Computed values

BaSrTi2O6 in #123 by RPBE (remark: doubtful) → hole mass (harmonic mean over directions) 1.202 m_e
tetragonal BaTiO3 in #99, +0.5% biaxial strain in the (001) plane by PW91 → energy relative to the unstrained cell 0.435 meV/atom, mean in-plane stress, positive in tension 1.401 GPa
B2 CoFe in Pm-3m by r²SCAN (remark: doubtful: it includes the strain energy of another functional's geometry) → energy relative to the Cmmm structure -96.11 meV/atom
Sr2HfZrO6 in #53 by PBE → formation energy -3.30 eV per atom